DFT-r2SCAN gives triclinic PbMoO3(SeO3) in P-1 a calculated least direct gap of 2.50 eV and a calculated band gap with spin-orbit coupling of 2.27 eV.